Computed values

[DFT (r2SCAN)] amorphous InGaZnO_x (In/Ga/Zn molar ratio 10/1/1), O atom (bonded to 3 In and 1 Ga; 2.75 Å from the defect) at an O vacancy with one H 2.6 Å away (charge -1; as H on metal; the missing O was bonded to 3 In; the metals nearest to the vacant site are In at 1.9 Å, In at 2.2 Å, In at 2.3 Å, In at 2.9 Å and Zn at 3.2 Å) (remark: such values missed their lab check; a learned potential made the glass; it may ionize in a larger cell; metals trap two of the electrons, and in HSE06 such forms are almost never as stable as charge +1): C_Q (e²qQ/h) of ¹⁷O = 3.11 MHz, asymmetry η_Q of the quadrupole coupling tensor = 0.69
[DFT (r2SCAN)] amorphous oxide of In and Ga in the atomic ratio 1:5, O atom (bonded to 1 In and 2 Ga; 2.77 Å from the defect) at an O vacancy holding one H (charge -1; as H on metal; the missing O was bonded to 3 Ga; nearest metals Ga at 1.9 Å, Ga at 2.1 Å, Ga at 2.2 Å, Ga at 3.2 Å and Ga at 3.3 Å) (remark: such values missed their lab check; a learned potential made the glass; metals trap two of the electrons, and in HSE06 such forms are almost never as stable as charge +1; the sign means little, as η is near 1): C_Q (e²qQ/h) of ¹⁷O = 4.88 MHz, asymmetry η_Q of the quadrupole coupling tensor = 0.99
[HSE06 on r²SCAN geometries] amorphous oxide of In and Zn in the atomic ratio 1:3, O atom (bonded to 1 In and 3 Zn; 3.45 Å from the defect) at an O vacancy (charge 0; the missing O was bonded to 1 In and 3 Zn; nearest metals In at 1.7 Å, Zn at 1.8 Å, Zn at 2.1 Å, Zn at 2.5 Å and In at 3.3 Å) (remark: such values missed their lab check; a learned potential made the glass; it may ionize in a larger cell): C_Q (e²qQ/h) of ¹⁷O = 2.29 MHz
[LAK on r²SCAN geometries] amorphous InGaZnO_x (In/Ga/Zn molar ratio 2/3/1), O atom (bonded to 2 In and 1 Ga; 2.18 Å from the defect) at interstitial H (charge +1; as a hydroxyl; nearest metals Ga at 2.4 Å, Ga at 2.5 Å, Ga at 2.9 Å, Ga at 2.9 Å and In at 3.4 Å) (remark: such values missed their lab check; a learned potential made the glass): C_Q (e²qQ/h) of ¹⁷O = 3.27 MHz